InAl2BSb4 [Amm2] by PET-MAD-S 1.6 (machine-learned potential) => volume 28 Å³ per atom
RbAcS2 [P63/mmc] by r²SCAN => static dielectric constant ε_0 11
YV2Ga2 [I4/mmm], pressurized to 10 GPa by HSE => calculated E_gap 0.0 eV
CaPd5Si [P4/mmm] by SevenNet-l3i5 (machine-learned potential) => volume 17 Å³ per atom
MgCdZn2Se4 [P-42m] by GGA-PBEsol => formation energy -0.8 eV/atom
GaVO4 [Cmcm] by HSE => calculated E_gap 4.8 eV
Si4C3Ge [P-43m], pressurized to 3 GPa by r²SCAN (remark: without LO-TO splitting) => ω_max(Γ) 677 cm-1
YGaN2 [P-4m2], +0.5% uniaxial strain along [100] by r²SCAN => volume 15 Å³ per atom